With HSE06, we obtain for model 4 of a normal C-C bond with 2 extra H atoms near the SiO2/polar 4H-SiC interface (1.1 Å into the 4H-SiC from interface 1, the Si face, (0001), of 4H-SiC against SiO2) (remark: one site in one model; the passivant doesn't stay bonded at the defect; its depth differs with its charge; not checked against measurements) a binding energy (positive if bound) relative to 2 free H atoms (Fermi level at the VBM of 4H-SiC) of 5.67 eV.

Calculations on the band of the Si-O stretch of OH bonded to Si (mixed with the bend of OH bonded to Si; motion of the slab's own bonds; the higher in wavenumber of 2 such; 3 modes per cell) on Si0.5Ge0.5(100) surface with OH on the dimer Si and H on the dimer Ge, in a zigzag pattern along each row (1.2 nm² cell) with rev-vdW-DF2 (remark: not checked against measurements; one random arrangement of the alloy) yield an IIR per cell (E ⊥ surface) of 11 km/mol.